Simulation summary

Compound  Space group  Functional  Density of states within about 0.2 eV of the Fermi level [states/eV per atom]  Drude plasma energy (mean over directions) [eV]  Drude plasma energy (in the basal plane) [eV]  Drude plasma energy (along c) [eV]  Resistivity times mean free path, ρλ (mean over directions) [10⁻¹⁶ Ω m²]  Resistivity times mean free path, ρλ (in the basal plane) [10⁻¹⁶ Ω m²]
SrCa2Ga  P4/mmm  r2SCAN  0.820  3.958  3.835  4.195  17.36  19.27